Computed values

Q: What does DFT (r2SCAN) give for the fcc Rh(111) / Rh2Si-terminated MnP-type RhSi(101) junction (stacking listed from the bottom, 12:3 coincidence supercell, up to 2.4% strain, close-packed rows aligned) (remark: this method missed its lab check; an idealized interface; it has moments that may be an artifact)?
A: The Wad of the Rh/RhSi interface with Rh below is 3.69 J/m².

Q: What does DFT (r2SCAN) give for the Mo(110)/TiN(001)/Mo(110) stack (bcc Mo, 4 atomic planes of rocksalt TiN) (stacking sequence from the bottom, 7:5:7 surface-cell match, coherency strain at most 2.6%, relative azimuthal rotation of close-packed rows between neighbours 9° then 9°) (remark: this method missed its lab check; an idealized interface)?
A: The Wad between the TiN and the upper Mo is 2.72 J/m².